LaSc3Pt2 (Pmc21, #26)
functional: r2SCAN
ρ × λ (worst axis): 46.6 ×10⁻¹⁶ Ω m²

LaAg7Zn5 (Imm2, #44)
functional: r2SCAN
ρ × λ (worst axis): 16.3 ×10⁻¹⁶ Ω m²